Calculated properties

formula; symmetry; method; result
Al2STe2; Imm2; BLYP; "shear modulus (Hill average) 14.01 GPa; Young's modulus (Hill average) 33.63 GPa; Poisson's ratio (Hill average) 0.200; longitudinal speed of sound in a polycrystal 3.288 km/s; transverse speed of sound in a polycrystal 2.013 km/s"
Ta3NbW2Cu2; Pmm2; MACE-MPA-0 (machine-learned potential); "shear modulus (Hill average) 75.08 GPa; Young's modulus (Hill average) 201.2 GPa; Poisson's ratio (Hill average) 0.340; longitudinal speed of sound in a polycrystal 4.622 km/s; transverse speed of sound in a polycrystal 2.275 km/s; elastic Debye temperature 300.7 K"
Ni2Co5Cu; Cmmm; PET-OMat-S (machine-learned potential); "shear modulus (Hill average) 86.35 GPa; Young's modulus (Hill average) 224.4 GPa; Poisson's ratio (Hill average) 0.299; longitudinal speed of sound in a polycrystal 5.782 km/s; transverse speed of sound in a polycrystal 3.095 km/s; elastic Debye temperature 463.4 K"
Pd2AuBi4; R-3m; MACE-MPA-0 (machine-learned potential); "shear modulus (Hill average) 15.58 GPa; Young's modulus (Hill average) 43.08 GPa; elastic constant C11 80.26 GPa; elastic constant C12 55.42 GPa; elastic constant C13 48.59 GPa; elastic constant C33 86.91 GPa"
half-Heusler ZrPdPb; -; EAM (force field); "shear modulus (Hill average) 9.51 GPa; Young's modulus (Hill average) 27.51 GPa; elastic constant C11 111.7 GPa; elastic constant C12 71.49 GPa; elastic constant C44 5.46 GPa; Poisson's ratio (Hill average) 0.446"
SrAgSb; P-6m2; PET-MAD-S 1.6 (machine-learned potential); "shear modulus (Hill average) 27.91 GPa; Young's modulus (Hill average) 68.80 GPa; elastic constant C11 106.5 GPa; elastic constant C12 37.56 GPa; elastic constant C13 16.99 GPa; elastic constant C33 56.28 GPa"
Ta8Nb2Pt; C2/m; PET-OMat-S (machine-learned potential); "shear modulus (Hill average) 47.73 GPa; Young's modulus (Hill average) 132.2 GPa; Poisson's ratio (Hill average) 0.385; longitudinal speed of sound in a polycrystal 4.076 km/s; transverse speed of sound in a polycrystal 1.762 km/s; elastic Debye temperature 226.3 K"
RePd7Pt; Imm2; PET-OMat-S (machine-learned potential); "shear modulus (Hill average) 73.52 GPa; Young's modulus (Hill average) 195.8 GPa; Poisson's ratio (Hill average) 0.331; longitudinal speed of sound in a polycrystal 4.613 km/s; transverse speed of sound in a polycrystal 2.317 km/s; elastic Debye temperature 312.5 K"